According to r2SCAN+SOC, the (110) surface of Hf4TiZn5 in P4/mmm (9.1 Å film) (remark: doubtful: it includes the strain energy of another functional's geometry) has a surface energy γ of 1.97 J/m^2.

According to r²SCAN, the La2 Mn2 O3 Se2(1 0 0) surface in #139 (6.0 Å thick layer) (remark: not the ground state) has a surface energy γ of 1.03 J/m^2.

According to PET-OMat-S (machine-learned potential), the D019 Ni$_{3}$Sn(10-10) surface (4.5 Å thick layer) has a surface energy γ of 1.28 J/m^2.

At the PET-OMat-S (machine-learned potential) level, the (1 1 0) facet of TiRu$_{2}$Pt$_{2}$Al$_{3}$ intermetallic in #99 (8.7 Å thick layer) shows a surface energy γ of 1.62 J/m^2.

At the r²SCAN level, the (11-20) facet of LaRh$_{2}$CoGa$_{4}$ intermetallic in #166 (6.2 Å thick layer) shows a surface energy γ of 1.39 J/m^2.

According to MS0, the (010) surface of Sr2AgZn in Amm2 (9.1 Å film) (remark: doubtful: it includes the strain energy of another functional's geometry) has a surface energy γ of 0.58 J/m^2.

At the PET-MAD-S 1.6 (machine-learned potential) level, the (1 1 0) facet of W$_{4}$Mo$_{5}$ intermetallic in #139 (6.7 Å thick layer) shows a surface energy γ of 3.18 J/m^2.

According to r²SCAN, the perovskite SrIrO$_{3}$(0 0 1) surface (5.5 Å thick layer) has a surface energy γ of 1.22 J/m^2.